Computed values

orthorhombic CrN$_{4}$Nb$_{2}$W (space group Pmm2, orthorhombic) / DFT-PBEsol / DOS within ~0.4 eV of E$_{F}$ 0.380 states/eV per atom / spin polarization near the Fermi level 23.69 % / largest local spin magnetic moment μ$_{spin}$ 1.118 μ_B / total energy with respect to the Fmm2-ordered phase 21.31 meV per atom
cattierite (CoS$_{2}$), spin-restricted / DFT-PBE / DOS within ~0.4 eV of E$_{F}$ 0.762 states/eV per atom
tetragonal O$_{6}$RuSnSr$_{2}$ (space group I4/m, tetragonal) / DFT (LDA) / DOS within ~0.4 eV of E$_{F}$ 0.407 states/eV per atom / spin polarization near the Fermi level -65.08 % / largest local spin magnetic moment μ$_{spin}$ 1.197 μ_B
monoclinic C$_{3}$Mo$_{2}$N$_{4}$Ti$_{5}$ (space group Cm, monoclinic), under biaxial strain of +3% in the (001) plane / DFT-PBEsol / DOS within ~0.4 eV of E$_{F}$ 0.437 states/eV per atom / avg. in-plane stress (+ = tension) 15.41 GPa
trigonal C$_{6}$Si$_{5}$Ta (space group P3m1, trigonal) / DFT-PBE / DOS within ~0.4 eV of E$_{F}$ 0.182 states/eV per atom
hexagonal BaIr$_{6}$NbSi$_{4}$ (space group P6/mmm, hexagonal) / DFT-PBEsol (remark: doubtful) / DOS within ~0.4 eV of E$_{F}$ 0.610 states/eV per atom
orthorhombic O$_{6}$ReW (space group Pmma, orthorhombic) / DFT (r2SCAN) / DOS within ~0.4 eV of E$_{F}$ 0.129 states/eV per atom
trigonal AlCNbTi (space group P$\bar{3}$m1, trigonal), ordering with P$\bar{3}$m1 symmetry, 17% of pairs unlike / DFT-PBEsol / DOS within ~0.4 eV of E$_{F}$ 0.360 states/eV per atom / total energy with respect to the P$\bar{3}$m1 configuration with 0% unlike-atom pairs -7.503 meV per atom
tetragonal O$_{9}$SeW$_{2}$ (space group P4/mmm, tetragonal) / DFT (r2SCAN) (remark: doubtful) / DOS within ~0.4 eV of E$_{F}$ 0.287 states/eV per atom
trigonal Al$_{2}$As$_{3}$Ga$_{3}$InN$_{3}$ (space group P31m, trigonal), using the Al$_{2}$InGa$_{3}$N$_{3}$P$_{3}$ cell parameters / DFT (r2SCAN) / DOS within ~0.4 eV of E$_{F}$ 0.128 states/eV per atom
tetragonal B$_{2}$Cr$_{5}$Si (space group I4/mcm, tetragonal), using the V$_{5}$B$_{2}$Si cell parameters / DFT (r2SCAN) / DOS within ~0.4 eV of E$_{F}$ 1.035 states/eV per atom
trigonal Pt$_{5}$SSe$_{5}$Te$_{4}$ (space group P3m1, trigonal), under biaxial strain of -1% in the (0001) plane / PBE+D3(BJ) / DOS within ~0.4 eV of E$_{F}$ 0.329 states/eV per atom / E(ε) − E(0) 2.225 meV per atom / avg. in-plane stress (+ = tension) -1.687 GPa
ScRh6C2Te2 (space group Pm) / PBE+rVV10L / DOS within ~0.4 eV of E$_{F}$ 0.550 states/eV per atom
orthorhombic NbW₂IrO₈ (space group Cmmm), under +1.12% shear between [100] and [010] / DFT-PBE (remark: doubtful) / DOS within ~0.4 eV of E$_{F}$ 0.486 states/eV per atom
CrFeNi2 (space group Pmmm), -1.6% biaxial strain in the (001) plane / DFT-PBE / DOS within ~0.4 eV of E$_{F}$ 1.068 states/eV per atom / largest local spin magnetic moment μ$_{spin}$ 2.481 μ_B / E(ε) − E(0) 8.143 meV per atom / avg. in-plane stress (+ = tension) -6.868 GPa
hexagonal C$_{2}$NbSi (space group P6$_{3}$mc, hexagonal) / DFT (r2SCAN) / DOS within ~0.4 eV of E$_{F}$ 0.325 states/eV per atom
hexagonal IPTa (space group P$\bar{6}$m2, hexagonal), +1.5% shear, axes [11$\bar{2}$0] and [1$\bar{1}$00] / PBE+D3(BJ) / DOS within ~0.4 eV of E$_{F}$ 0.582 states/eV per atom / E(ε) − E(0) 0.770 meV per atom / shear stress 0.747 GPa
Hf8C3N3 (space group C2/m) / DFT-PBEsol / DOS within ~0.4 eV of E$_{F}$ 0.435 states/eV per atom
cubic AgAlPtRu (space group P$\bar{4}$3m, cubic) / DFT (r2SCAN) / DOS within ~0.4 eV of E$_{F}$ 0.631 states/eV per atom / spin polarization near the Fermi level -30.64 %
monoclinic Al$_{16}$Hf$_{3}$Sr$_{3}$ (space group C2/m, monoclinic) / DFT-PBE / DOS within ~0.4 eV of E$_{F}$ 0.410 states/eV per atom
hexagonal AlC$_{2}$Ti$_{3}$ (space group P6$_{3}$/mmc, hexagonal) / DFT (LDA) / DOS within ~0.4 eV of E$_{F}$ 0.336 states/eV per atom
rhombohedral CoNi$_{2}$RuSi$_{8}$ (space group R$\bar{3}$m, rhombohedral), under biaxial strain of +1.2% in the (11$\bar{2}$0) plane / DFT-PBE / DOS within ~0.4 eV of E$_{F}$ 0.290 states/eV per atom / E(ε) − E(0) 2.848 meV per atom / avg. in-plane stress (+ = tension) 2.677 GPa
rhombohedral IrLiO$_{6}$Sr$_{3}$ (space group R$\bar{3}$c, rhombohedral), (0001)-plane biaxial strain: +1%, cell clamped out of plane / DFT-PBEsol / DOS within ~0.4 eV of E$_{F}$ 0.401 states/eV per atom / spin polarization near the Fermi level -48.52 % / largest local spin magnetic moment μ$_{spin}$ 1.074 μ_B / E(ε) − E(0) 1.914 meV per atom / avg. in-plane stress (+ = tension) 2.594 GPa
TiVO4 (space group Pc), -3% biaxial strain in the (010) plane / DFT-PBEsol / DOS within ~0.4 eV of E$_{F}$ 0.416 states/eV per atom / largest local spin magnetic moment μ$_{spin}$ 0.875 μ_B / E(ε) − E(0) 14.94 meV per atom / avg. in-plane stress (+ = tension) -7.863 GPa
monoclinic Pt$_{3}$SSe$_{7}$Ti (space group Pm, monoclinic), under 1 GPa pressure / DFT (r2SCAN) / DOS within ~0.4 eV of E$_{F}$ 0.186 states/eV per atom
trigonal C$_{2}$SiTa (space group P3m1, trigonal), (0001)-plane biaxial strain: +1.5%, cell clamped out of plane / r2SCAN+SOC (remark: doubtful) / DOS within ~0.4 eV of E$_{F}$ 0.173 states/eV per atom
YNi2Al3 (space group P6/mmm) / DFT (LDA) / DOS within ~0.4 eV of E$_{F}$ 0.480 states/eV per atom
monoclinic C$_{5}$Ge$_{2}$Si$_{5}$ (space group Cm, monoclinic), under 8 GPa pressure / DFT-PBE (remark: doubtful: the cells may differ in a second way, such as a distortion that only some of them made, so their differences needn't come from the stated change) / DOS within ~0.4 eV of E$_{F}$ 0.270 states/eV per atom
Fe5Co4Pt2Ni3 (space group P4mm) / DFT-PBE / DOS within ~0.4 eV of E$_{F}$ 0.989 states/eV per atom / spin polarization near the Fermi level -58.00 % / largest local spin magnetic moment μ$_{spin}$ 2.823 μ_B
Ti2SiGe (space group P21/m) / DFT-PBE / DOS within ~0.4 eV of E$_{F}$ 0.449 states/eV per atom
hexagonal Fe$_{3}$LaSi$_{2}$ (space group P6/mmm, hexagonal), spin-restricted / PW91 (remark: doubtful) / DOS within ~0.4 eV of E$_{F}$ 1.437 states/eV per atom
orthorhombic ordered Ga$_{0.875}$In$_{0.125}$N (space group Cmmm, orthorhombic), using the Sc$_{7}$InN$_{8}$ cell parameters / DFT-PBE / DOS within ~0.4 eV of E$_{F}$ 0.098 states/eV per atom